DFT results

| Crystal | Case | Functional | Remark | Result |
|---|---|---|---|---|
| α-cristobalite SiO2(101) surface with 4.9 single silanol groups/nm² | reaction Al-O-H* + AlMe3 → Al-O-AlMe2* + CH4 (next cycle's ligand exchange; following O-H* + AlMe3 → O-AlMe2* + CH4 and then O-AlMe2* + H2O → O-AlMe(OH)* + CH4 and then O-AlMe(OH)* + H2O → O-Al(OH)2* + CH4; the grafted Al is bonded to one O and one OH of the surface), 1.63 nm² cell | transition-state theory on rev-vdW-DF2//r²SCAN+rVV10 | r2SCAN+rVV10 missed its lab check on barriers; a barrierless path may exist; the reference surface relaxed to a lower form; the starting fragment isn't quite the equation's | base-10 log of the elementary-step rate constant, in s⁻¹, from the adsorbed initial state at 100 °C 10.2; base-10 log of the elementary-step rate constant, in s⁻¹, from the adsorbed initial state at 200 °C 10.9; base-10 log of the elementary-step rate constant, in s⁻¹, from the adsorbed initial state at 300 °C 11.3; base-10 log of the elementary-step rate constant, in s⁻¹, from the adsorbed initial state at 400 °C 11.7 |
| hydroxylated α-Al2O3(0001), with 15.3 bridging OH per nm² | reaction O-H* + (O)2Si(OEt)2* → (O)3Si(OEt)* + EtOH (later ligand exchange; following O-H* + Si(OEt)4 → O-Si(OEt)3* + EtOH and then O-H* + O-Si(OEt)3* → (O)2Si(OEt)2* + EtOH; the grafted Si is bonded to two O of the surface), 1.37 nm² cell | transition-state theory on RPBE//r²SCAN+rVV10 | r2SCAN+rVV10 missed its lab check on barriers | log₁₀(k/s⁻¹) for barrier crossing at 100 °C -1.1; log₁₀(k/s⁻¹) for barrier crossing at 200 °C 1.9; log₁₀(k/s⁻¹) for barrier crossing at 300 °C 3.8; log₁₀(k/s⁻¹) for barrier crossing at 400 °C 5.2 |
| β-Si3N4(0001) slab capped with 6.0 NH2/nm² and 6.0 NH/nm² | etch step (*N)2(*NH)SiH + HF(g) → (*N)2(*NH)SiF + H2(g) (HF replacing H), 1.50 nm² cell | transition-state theory on r²SCAN+rVV10 | this method missed its lab check on barriers | log base 10 of the per-second reaction rate constant of the adsorbed species at 25 °C -16.9; log base 10 of the per-second reaction rate constant of the adsorbed species at 250 °C -4.0; log base 10 of the per-second reaction rate constant of the adsorbed species at 600 °C 2.9 |
| bare Pt(111) | reaction F* + SiF3* → SiF4 (ligand's removal by a reducing agent's fragment; following SiF4 → SiF3* + F*; the grafted Si is bonded to one Pt of the surface), 1.07 nm² cell | transition-state theory on r²SCAN+rVV10 | not checked against measurements; its electronic state is in doubt | log10 of the rate constant in s⁻¹ at 100 °C 10.4; log10 of the rate constant in s⁻¹ at 200 °C 10.8; log10 of the rate constant in s⁻¹ at 300 °C 11.0; log10 of the rate constant in s⁻¹ at 400 °C 11.2 |
| H-Ge(100) surface (2×1, 1 H on each dimer atom) | etch step (*Ge)2GeF2 + HF(g) + NH3(g) → (*Ge)GeF3 + *GeH + NH3(g) (HF breaking the Ge-Ge back bond, with NH3 as the proton's relay; once the site has reacted with 1 HF), 1.28 nm² cell | transition-state theory on RPBE//r²SCAN+rVV10 | r2SCAN+rVV10 missed its lab check on barriers | log base 10 of the per-second reaction rate constant of the adsorbed species at 25 °C -9.9; log base 10 of the per-second reaction rate constant of the adsorbed species at 250 °C -0.4 |
| otherwise H-covered Si(001)-2×1 | reaction Ga(CH3)2* + H* → GaCH3* + CH4(g) (elimination from an adsorbed fragment; the group's CH3 leaves with the other site's H) at neighbouring atoms of two dimers in one row (Ge-Ga(CH3)2 and Ge-H), 2.36 nm² cell | transition-state theory on HSE06-D3(BJ)//r²SCAN+rVV10 | not checked against measurements | log₁₀(k/s⁻¹) for barrier crossing at 400 °C 0.1; log₁₀(k/s⁻¹) for barrier crossing at 600 °C 2.9; log₁₀(k/s⁻¹) for barrier crossing at 800 °C 4.7; log₁₀(k/s⁻¹) for barrier crossing at 1000 °C 5.9 |
| otherwise clean AlN(10-10) surface | reaction Al(CH3)2* → AlCH3* + CH3* (decomposition of an adsorbed fragment; the group's CH3 moves to a surface Al atom that is three or more bonds from its site, and its Al atom bonds to a surface N atom that is two bonds from its site) at two bonded surface atoms (Al-H and N-Al(CH3)2), 1.23 nm² cell | transition-state theory on r²SCAN+rVV10 | this method missed its lab check on barriers | log₁₀(k/s⁻¹) for barrier crossing at 1100 °C 11.8; log₁₀(k/s⁻¹) for barrier crossing at 1350 °C 11.9; log₁₀(k/s⁻¹) for barrier crossing at 1600 °C 12.0 |
| clean Si(111)-2×2 adatom surface | reaction B(CH3)3(g) → B(CH3)2* + CH3* (dissociative adsorption; B(CH3)2 goes to the Si rest atom and CH3 to the Si adatom) at an adatom and the nearest rest atom (bare Si and bare Si), 1.54 nm² cell | transition-state theory on r²SCAN+rVV10 | this method missed its lab check on barriers | log10[k(400 °C)/s⁻¹], starting from the adsorbed state 6.8; log10[k(600 °C)/s⁻¹], starting from the adsorbed state 8.2; log10[k(800 °C)/s⁻¹], starting from the adsorbed state 9.1; log10[k(1000 °C)/s⁻¹], starting from the adsorbed state 9.7 |
| hydroxylated rutile SnO2(110), with 4.7 terminal OH and 4.7 bridging OH per nm² | etch step *Sn + *OH + HCl(g) + H2O(g) → *Sn-Cl + H2O(g) + H2O(g) (HCl turning OH into H2O, with H2O as the proton's relay), 1.29 nm² cell | transition-state theory on rev-vdW-DF2//r²SCAN+rVV10 | not checked against measurements; a barrierless path may exist; may be too low, as electrons may enter the slab's coarsely sampled conduction band; sensitive to the slab's thickness; the products lie above the transition state | log₁₀ k, k in s⁻¹, for crossing the barrier from an intermediate at 25 °C 2.4; log₁₀ k, k in s⁻¹, for crossing the barrier from an intermediate at 250 °C 6.7; log₁₀ k, k in s⁻¹, for crossing the barrier from an intermediate at 600 °C 9.0 |
| otherwise bare GaN(10-10) | reaction CH3* + H* → CH4(g) (recombinative desorption) at two top atoms that face each other across a trough (Ga-CH3 and N-H), 1.32 nm² cell | transition-state theory on rev-vdW-DF2//r²SCAN+rVV10 | r2SCAN+rVV10 missed its lab check on barriers | log10 of the rate constant in s⁻¹ at 700 °C 6.2; log10 of the rate constant in s⁻¹ at 900 °C 7.4; log10 of the rate constant in s⁻¹ at 1100 °C 8.2 |
| OH-terminated anatase TiO2(001) with 4.7 terminal OH groups per nm² | reaction OH* + phenol → OPh* + H2O (surface group's replacement), 1.28 nm² cell | transition-state theory on HSE06-D3(BJ)//r²SCAN+rVV10 | not checked against measurements | log10[k(400 °C)/s⁻¹], starting from the adsorbed state 7.2 |
| LaF3(0001) facet | ligand transfer F* + MoO2Cl2 → Cl* + MoO2FCl, which hands Cl to a top La atom (originally bonded to 9 F), 1.33 nm² cell | transition-state theory on rev-vdW-DF2//r²SCAN+rVV10 | r2SCAN+rVV10 missed its lab check on barriers; a higher saddle may lie on the way; a lower path may exist; the products lie above the transition state | log10 of the kinetic constant in s⁻¹ for the adsorbed molecule passing over the barrier at 150 °C 9.5; log10 of the kinetic constant in s⁻¹ for the adsorbed molecule passing over the barrier at 250 °C 10.0; log10 of the kinetic constant in s⁻¹ for the adsorbed molecule passing over the barrier at 350 °C 10.4 |
| InGaZnO4 (amorphous, OH coverage 6.9 nm⁻²) | reaction O-H* + Sn(OMe)4 → O-Sn(OMe)3* + MeOH (first ligand exchange), 1.16 nm² cell | transition-state theory on rev-vdW-DF2//r²SCAN+rVV10 | r2SCAN+rVV10 missed its lab check on barriers; one patch of a glass that a learned potential made; the products lie above the transition state | base-10 log of the elementary-step rate constant, in s⁻¹, from the adsorbed initial state at 100 °C 6.5; base-10 log of the elementary-step rate constant, in s⁻¹, from the adsorbed initial state at 200 °C 7.5; base-10 log of the elementary-step rate constant, in s⁻¹, from the adsorbed initial state at 300 °C 8.1; base-10 log of the elementary-step rate constant, in s⁻¹, from the adsorbed initial state at 400 °C 8.5 |
| Al(111) surface, no adsorbates or surface termination groups | reaction AlHMe2 → AlMe2* + H* (dissociative adsorption), 1.10 nm² cell | transition-state theory on r²SCAN+rVV10 | this method missed its lab check on barriers | log10[k(100 °C)/s⁻¹], starting from the adsorbed state 5.2; log10[k(200 °C)/s⁻¹], starting from the adsorbed state 7.1; log10[k(300 °C)/s⁻¹], starting from the adsorbed state 8.3; log10[k(400 °C)/s⁻¹], starting from the adsorbed state 9.1 |